Compound; Symmetry; System; Functional; Result
Al₈CoZr₂; No. 123; neutral interstitial zirconium (Zrᵢ), 33-atom cell; MS-PBEl; mean density of states in a window of roughly ±0.4 eV centred on E_F 0.399 states/eV per atom
Sc3Ir2Co; Cmmm; -; GGA-PBEsol; "mean density of states in a window of roughly ±0.4 eV centred on E_F 0.348 states/eV per atom; spin polarisation near the Fermi level 14.01 %; G_H 76.11 GPa; E_VRH 197.5 GPa; maximum spin magnetic moment on a single atom 0.578 μB; Poisson's ratio (Hill) 0.297"
RhIr₃Sr₂; No. 166; -; optB88-vdW; mean density of states in a window of roughly ±0.4 eV centred on E_F 1.049 states/eV per atom
Al₅Ni₂Pt₂Ru; No. 99; -; HSE; mean density of states in a window of roughly ±0.4 eV centred on E_F 0.266 states/eV per atom